## interface between Si4O5N2 and Si(001), Si dangling bond (backed by three Si, a centre of the Pb family) near the interface, 0.9 Å into the Si from interface 1, total charge 0, reaction: Si-H + H′2 → Si-H′ + HH′
HSE results
remark: one path at one site in one model; this method missed its lab check
E_rel of the initial state (ref. charge-neutral passivated site alone and free H2): 0.55 eV
energy of the activated complex (ref. charge-neutral passivated site alone and free H2): 2.57 eV
energy of the final state with respect to the neutral passivated site alone and a free H2 molecule: 0.64 eV